Computed values

Calculations on the reaction Mo(C6H6)2 → C12H11Mo* + H* (by C-H scission) at a full inhibitor layer of (dimethylamino)trimethylsilane (bound by SiMe3(NMe2) → SiC5H14N* + ½ H2; 2.0 per nm²) on clean (110) surface of tungsten (in-plane cell area 1.48 nm², pressure of the gas 10 Pa) with transition-state theory on optB88-vdW//r2SCAN+rVV10 (remark: not checked against measurements; no path to this product was searched; the inhibitors move aside, over an unknown barrier; with estimated vibrations) yield a log10 of the rate constant of the reverse reaction in s⁻¹ at 250 °C of -12.9.